DFT results

crystal	case	method	remark	enthalpy at 298 K relative to the separated reactants [kJ/mol]
reactant complex of the gas-phase oxidative addition Pt(acac)2 + CH3OH → PtH(CH3O)(acac)2	singlet; acac: acetylacetonate	PW6B95-D3(BJ)//ωB97X-D3(BJ)	not checked against measurements	-27.8
pre-reaction complex of the gas-phase protolysis MoCl3F2 + HF → MoCl2F3 + HCl	multiplicity = 2	PW6B95-D3(BJ)//ωB97X-D3(BJ)	not checked against measurements	-33.4
product complex of the gas-phase silylation Sc(Me-amd)Cp2 + SiH4 → Sc(SiH3)Cp2 + HMe-amd	singlet; HMe-amd: N,N'-dimethylacetamidine, Me-amd: N,N'-dimethylacetamidinate	r2SCAN-D4//ωB97X-D3(BJ)	not checked against measurements	57.9
entrance-channel complex of the gas-phase Ru(CO)3 + HF → RuHF(CO)3 oxidative addition	singlet state	r2SCAN-D4//ωB97X-D3(BJ)	not checked against measurements	-57.2
the reactant complex of the gas-phase protolysis CuCl + HBr → CuBr + HCl	singlet	ωB97M-V//ωB97X-D3(BJ)	not checked against measurements	-81.1
the reactant complex of the gas-phase ligand exchange Ti(N(CH3)2)3Cp + AlCl3 → Ti(N(CH3)2)3Cl + AlCpCl2	singlet	ωB97M-V//ωB97X-D3(BJ)	not checked against measurements	-181.8
product adduct in the gas-phase ligand-exchange reaction of SnCl2 with AlH(CH3)2 to give SnHCl and Al(CH3)2Cl	singlet state	PBE0-D3(BJ)//ωB97X-D3(BJ)	not checked against measurements	-151.5
intermediate in the oxidative addition reaction CuI + CH4 → CuH(CH3)I in the gas phase	singlet, with both the reactant and the product bonds	PBE0-D3(BJ)//ωB97X-D3(BJ)	not checked against measurements	-56.9
SiCl(CH3)3···O pre-reaction complex for gas-phase abstraction leading to SiCl(CH2)(CH3)2 + OH	in the S = 1 spin state	PBE0-D3(BJ)//ωB97X-D3(BJ)	not checked against measurements	-7.6
reactant complex of the gas-phase oxidative addition Ru(acac)2(CO) + CH3OH → RuH(CH3O)(acac)2(CO)	singlet; acac: acetylacetonate	ωB97M-V//ωB97X-D3(BJ)	not checked against measurements	-89.7
reactant complex of the gas-phase oxidative addition Ir(C2H4)(acac) + SiH2Cl2 → IrH(SiHCl2)(C2H4)(acac)	singlet; acac: acetylacetonate	PBE0-D3(BJ)//ωB97X-D3(BJ)	not checked against measurements	-196.0
pre-reaction complex of the gas-phase protolysis WOCl4 + CH3SH → WO(CH3S)Cl3 + HCl	singlet state	r2SCAN-D4//ωB97X-D3(BJ)	not checked against measurements	-53.6
product complex of the gas-phase abstraction Cu(iPr-amd) + NH2 → Cu(CH3CH(CH3)NC(CH3)NC(CH3)CH3) + NH3	doublet; iPr-amd: N,N'-diisopropylacetamidinate	PW6B95-D3(BJ)//ωB97X-D3(BJ)	not checked against measurements	-217.3
reactant complex of the gas-phase ligand exchange AlH(C2H5)2 + AlH3 → AlH2(C2H5) + AlH2(C2H5)	singlet state	ωB97M-V//ωB97X-D3(BJ)	not checked against measurements	-142.8
intermediate formed when AlF3 undergoes gas-phase ligand exchange with Ga(CH3)3 to yield Al(CH3)F2 and Ga(CH3)2F	singlet, with both the reactant and the product bonds	PW6B95-D3(BJ)//ωB97X-D3(BJ)	not checked against measurements	-118.3
the product complex of the gas-phase protolysis MnCp2 + CH3SH → Mn(CH3S)Cp + CpH	sextet	PBE0-D3(BJ)//ωB97X-D3(BJ)	not checked against measurements; a ground state's spin is unsure	-17.2
product complex of the gas-phase abstraction Rh(EtCp)(CO)2 + O → Rh(cyclo[C(CHCH3)CHCHCHCH])(CO)2 + OH	in the S = 1 spin state	PW6B95-D3(BJ)//ωB97X-D3(BJ)	not checked against measurements	-136.9
reactant complex of the gas-phase ligand exchange Sn(N(CH3)2)4 + BH3 → SnH(N(CH3)2)3 + BH2N(CH3)2	singlet state	PBE0-D3(BJ)//ωB97X-D3(BJ)	not checked against measurements	-173.6
post-reactive complex in the gas-phase reaction of AlHF2 with H2 to give AlH2F and HF	singlet state	r2SCAN-D4//ωB97X-D3(BJ)	not checked against measurements	126.4
the product complex of the gas-phase ligand exchange Sc(MeCp)3 + AlCl3 → Sc(MeCp)2Cl + Al(MeCp)Cl2	singlet	ωB97M-V//ωB97X-D3(BJ)	not checked against measurements	-186.8
entrance-channel complex for gas-phase formation of CH3Si(CH3)2GeH2Cl from SiCl(CH3)3 and GeH2 by insertion	singlet state	r2SCAN-D4//ωB97X-D3(BJ)	not checked against measurements	-49.9
pre-reaction complex of the gas-phase protolysis AlH(CH3)2 + CH3SH → AlH(CH3S)(CH3) + CH4	singlet state	r2SCAN-D4//ωB97X-D3(BJ)	not checked against measurements	-65.3
post-reactive complex in the gas-phase reaction of Pt(NH2)3F3 with NH3 to give Pt(NH2)4F2 and HF	singlet state	PBE0-D3(BJ)//ωB97X-D3(BJ)	not checked against measurements; spin-contaminated	-67.2
intermediate in the oxidative addition reaction RhCl(CO) + SiHCl3 → RhH(SiCl3)Cl(CO) in the gas phase	S = 1, with both the original and the newly formed bonds	PW6B95-D3(BJ)//ωB97X-D3(BJ)	not checked against measurements	-36.6